HSE06 run on La3Y2AlO9 (space group P3m1, #156) finished: ΔHf = -3.31 eV per atom
r2SCAN+D3(BJ) run on TaTi2Se6 (space group C2/m, #12) finished: ΔHf = -1.17 eV per atom